Computed values

With r²SCAN, we obtain for Fe₈Co₃(010) surface (space group C2/m) an E_vac − E_F of 4.90 eV.
Calculations on PdSnAs (space group P2₁/c) with G0W0@r²SCAN yield an inelastic lifetime τ of 2 eV electrons in the G0W0 approximation of 10.9 fs, a hot-electron inelastic mean free path at 2 eV calculated with G0W0 of 5.5 nm, a hot-electron inelastic mean free path at 5 eV calculated with G0W0 of 1.3 nm, a quasihole lifetime at 2 eV from one-shot GW of 8.6 fs and a hole λ_inel (2 eV, G₀W₀) of 3.2 nm.
Calculations on InS (space group Pnnm) with r²SCAN yield a formation energy from the elements of -0.70 eV/atom. Experiment gives it a formation enthalpy of -133.9 kJ/mol (298 K).
Calculations on NbCoGe (space group F4̄3m) with r²SCAN, of the electrons alone, at long wavelengths yield a Δn of 0.000 and a refractive index of 4.525.
Calculations on Zr₂InC MAX phase(101̄0) surface with r²SCAN yield an E_vac − E_F of 3.71 eV.
Calculations on SrLa₂Te₄ (space group I4̄2d) with a photodiode's simulation (drift-diffusion, with HSE06's gap and carriers and r²SCAN+rVV10's spectrum) (remark: for evenly absorbed light, since the calculation absorbs none) yield a photodetector bandwidth of 2.92 GHz and a saturation photocurrent density of 912.7 A/cm².
Calculations on NaInSi₂O₆(110) surface (space group C2/c) with r²SCAN yield a surface energy γ of 0.99 J/m².
Calculations on Pt2RhGe (space group Fmmm) with r²SCAN yield a root mean square Fermi velocity of 2.51 10⁵ m/s, a plasma frequency for light polarized along a of 3.31 eV, a plasma frequency along the b axis of 3.15 eV and an ω_p (E ∥ c) of 2.78 eV.